Calculated properties

near-interface Si vacancy in SiO2/Si0.75Ge0.25(110) with the Si0.75Ge0.25 strained to match Si, distance into Si0.75Ge0.25 from interface 2: 4.5 Å, first coordination shell of 1 Ge and 3 Si / HSE06 (remark: one site in one model; shallow levels aren't counted; a nearby site is lower; a lower state of another sort isn't counted; a broken-symmetry spin state) / stable charge state at the VBM of Si0.75Ge0.25 0.00 e / stable charge state for the Fermi level at the Si0.75Ge0.25 conduction band minimum -2 e
H interstitial at the interface of coherently strained Si0.75Ge0.25 on Si(001), Si0.75Ge0.25 side of interface 1, 1.3 Å in, coordinated by 2 Si when charged +1 and by 1 Si when charged -1 / TASK (remark: one site in one model; shallow levels aren't counted; its depth differs with its charge) / stable charge state at the VBM of Si0.75Ge0.25 1 e / stable charge state for the Fermi level at the Si0.75Ge0.25 conduction band minimum -1 e
Si vacancy near the interface of HfO2/SiO2 on Si0.75Ge0.25(001) strained to Si, 7.3 Å into the Si0.75Ge0.25 from interface 1, the upper (001) face of Si0.75Ge0.25 against SiO2, at a site bonded to 2 Ge + 2 Si / HSE06 (remark: one site in one model; shallow levels aren't counted; a charge may be bound only by the small cell) / stable charge state at the VBM of Si0.75Ge0.25 0.00 e / stable charge state for the Fermi level at the Si0.75Ge0.25 conduction band minimum -4 e